Calculated properties

surface reaction WF6(ad) → WF5(ad) + F(ad) on the Si termination of tetragonal WSi2(112) in the presence of preadsorbed Si (14.5 atoms per nm²), simulation cell of 1.24 nm² in the surface plane by harmonic transition-state theory on rev-vdW-DF2 (remark: this method missed its lab check on clean surfaces' barriers; an adsorbed state may be short-lived; the search may have missed a lower arrangement of the layer; the saddle is mainly another motion than the bond's breaking; may be too fast, as any rise to the separated fragments isn't counted) => log10 of the forward rate constant in s⁻¹ at 200 °C 10.4, log10 of the forward rate constant in s⁻¹ at 300 °C 10.6, log10 of the forward rate constant in s⁻¹ at 400 °C 10.8
SnSSe on SnSe2 with the Se plane at the interface (Se-Sn-S upward), AbC BcA stacking, stacking written from the bottom layer up, anion sites capitalized, lattice mismatch fully accommodated by strain by r²SCAN+rVV10 (remark: not checked against measurements) => ΔE_stack vs. AbC AbC 14.60 meV per unit cell, distance from the top atomic plane of the lower layer to the bottom atomic plane of the upper layer 3.250 Å, Δφ (electrostatic potential in vacuum, above minus below) -301.9 mV, wavenumber of the rigid-layer shear mode 13.1 cm⁻¹, out-of-plane rigid-layer mode frequency 26.5 cm⁻¹, interlayer electron transfer (bottom to top) 0.07 ×10¹² cm⁻²